DFT results

monoclinic zirconia, La at the Zr position (La_Zr), charge +2, spin 3/2, about C1 symmetry, nucleus: Zr with 7 O at 2.03 to 2.33 Å, 5.72 Å from the atom with the most spin
functional: r2SCAN on HSE06 geometries
remark: a lower, rearranged state exists; the isotropic part lacks core polarization; in a test radical the isotropic part was over 25% off the all-electron value
axial ⁹¹Zr hyperfine coupling b (A∥ = a + 2b): -1.48 MHz